DFT results

Q: What does SevenNet-l3i5 (machine-learned potential) give for Mg4ZnSe5 in R3m (on the lattice of Mg4ZnS5) (remark: without LO-TO splitting)?
A: The highest phonon wavenumber at q = 0 (without LO–TO splitting) is 381 cm⁻¹.

Task: estimate the MACE-MPA-0 (machine-learned potential) result for Pt2CuAl3 in P-3m1 (remark: without LO-TO splitting).
Answer: highest phonon wavenumber at q = 0 (without LO–TO splitting) 279 cm⁻¹

Task: estimate the PBEsol result for orthorhombic Zr$_{2}$Fe$_{2}$Al in #71 (+1.5% axial strain in the [100] direction) (remark: without LO-TO splitting).
Answer: highest phonon wavenumber at q = 0 (without LO–TO splitting) 341 cm⁻¹

Task: estimate the SOGGA result for tetragonal ZnIn$_{2}$GeN$_{4}$ in #121 (remark: without LO-TO splitting).
Answer: highest phonon wavenumber at q = 0 (without LO–TO splitting) 685 cm⁻¹

Q: What does PBEsol give for Zn3TeS2 in I212121 (remark: without LO-TO splitting)?
A: The highest phonon wavenumber at q = 0 (without LO–TO splitting) is 324 cm⁻¹.

Task: estimate the PBEsol result for hexagonal VFeBi in #194 (remark: without LO-TO splitting).
Answer: highest phonon wavenumber at q = 0 (without LO–TO splitting) 225 cm⁻¹

Q: What does PET-OMAD-S (machine-learned potential) give for rhombohedral TlBiSTe in #160 (keeping the KBiSTe lattice) (remark: without LO-TO splitting)?
A: The highest phonon wavenumber at q = 0 (without LO–TO splitting) is 179 cm⁻¹.

Task: estimate the GFN1-xTB (tight binding) result for cubic HfIn$_{3}$N$_{4}$ in #221 ((110) in-plane biaxial strain of +1.6%, no out-of-plane cell relaxation) (remark: without LO-TO splitting).
Answer: highest phonon wavenumber at q = 0 (without LO–TO splitting) 300 cm⁻¹

Q: What does r²SCAN give for cubic Zn$_{3}$GeN in #221 (remark: without LO-TO splitting)?
A: The highest phonon wavenumber at q = 0 (without LO–TO splitting) is 413 cm⁻¹.

Q: What does HSE06 give for FrPtF6 in R-3m (remark: doubtful: the cell isn't fully relaxed; without LO-TO splitting)?
A: The highest phonon wavenumber at q = 0 (without LO–TO splitting) is 646 cm⁻¹.

Q: What does vdW-DF give for rhombohedral Ba$_{2}$CuZn in #160 (remark: without LO-TO splitting)?
A: The highest phonon wavenumber at q = 0 (without LO–TO splitting) is 147 cm⁻¹.

Task: estimate the HSE06 result for Lu2ScInO in P4/mmm (remark: without LO-TO splitting).
Answer: highest phonon wavenumber at q = 0 (without LO–TO splitting) 418 cm⁻¹